According to rSCAN, rhombohedral ordered Ga0.5Al0.5N (space group R3m) has a mean atomic volume of 11.1 Å^3/atom.
According to PBEsol, rhombohedral Sn2CdMgO6 (space group R3) has a hole eff. mass (directional harmonic avg.) of 2.162 m_0.
At the PBEsol level, tetragonal In6ZrBa (space group P4/mmm) (-1% strain applied along the [001] axis) shows an a-axis length of 4.653 Å, a lattice parameter c of 9.211 Å, a mass per unit volume of 7.640 g/cc, an average distance from each atom to its closest neighbor of 3.181 Å, a distance from barium to the closest atom in its first coordination shell of 3.290 Å and a first-shell Ba bond distance (max.) of 3.408 Å.
According to r2SCAN, tetragonal NiPtCoFe3 (space group P4mm) has an average DOS within approximately ±0.2 eV of the Fermi level of 0.917 states/eV per atom, a spin polarization near E_F of -70.84 % and a largest on-site spin moment of 3.191 Bohr magnetons.
At the r2SCAN level, trigonal Mo3ZrC2N2 (space group P-3m1) (+2% (11-20) biaxial strain) shows a mean atomic volume of 11.2 Å^3/atom.
At the GW (G0W0 from PBEsol) level, anatase HfO2 shows a theoretical E_g (direct) of 6.666 eV. When HfO2 (phase not stated) is measured, the smallest direct gap is 5.9 eV.
At the PBEsol level, a freestanding sheet of GaTe shows a theoretical E_g of 1.52 eV.
At the PBEsol level, trigonal ZnCdSeTe (space group P3m1) (+1% (0001) biaxial strain) shows a theoretical E_g of 0.00 eV.